Computed values

Compound; Symmetry; Functional; Remark; Bulk modulus B [GPa]
Nb2TaIr; P42/mmc; PBEsol; -; 247
SnZnSeTe; Pm; r2SCAN; -; 19
GaAlIn2Sb4; Cm; SevenNet-0 (machine-learned potential); -; 40
Ba3CaAu; Pm-3m; MACE-MPA-0 (machine-learned potential); -; 14
ZnSnCl6; R-3; PBEsol; -; 29
CsAg2RhF6; R-3; PBEsol; -; 41
TiNbAl; P63/mmc; rev-vdW-DF2; -; 140
MgScPtAg; F-43m; PBEsol; -; 113
BaSrCdAs2; Cmc21; PBEsol; -; 42
CaLaPdGa; F-43m; HSEsol; -; 61
CoPd5; P-62m; PBEsol; -; 205
WRh; P4/mmm; PET-OMat-S (machine-learned potential); -; 286
La2PtZn; Amm2; PBEsol; -; 61
Cd2Zn3S4Te; R3m; PET-OMAD-S (machine-learned potential); -; 60
YAsO3; R3m; LDA; -; 79
Cd2ZnSeTe2; Imm2; PET-OMAD-S (machine-learned potential); -; 46
InAl2As2Bi; P3m1; PBEsol+D3; -; 58
CaP4; P21/c; PET-OMAD-S (machine-learned potential); -; 50
SrCaLi2Sn2; P-3m1; r2SCAN; -; 32
WPtCu; P4/nmm; PBEsol; -; 249
LiTcCl6; C2/m; rVV10; -; 22
Ca2ScN3; Immm; PBEsol; -; 122
lithium zinc bromide (Li2ZnBr4); I-4; optB88-vdW; -; 18
RhAl7; P4/mmm; PBEsol; -; 109
La2PtCuGe2; P-6m2; HSE06; -; 89
KBiW2O8; I-4; PBEsol; -; 75
Zr4PdLi; P4/mmm; PET-OMat-S (machine-learned potential); -; 64
CoAg5; Cmmm; EAM (force field); not the ground state; 116
BaSrZnCd3Al2Si2; P1; PBEsol; -; 58
PtPdSn4; P4/mmm; PBEsol; -; 98
MgYAlPb2; P3m1; LDA; -; 57
TaV4Mo3; P4/mmm; PBEsol; -; 230